## gaseous SbCl3(PMe3)⁺, doublet, in loosely held pieces, cation of: trichloro(trimethylphosphine)antimony
ωB97X-D3(BJ) results
Sb-Cl distance (min.): 2.333 Å
d(Sb–P): 3.855 Å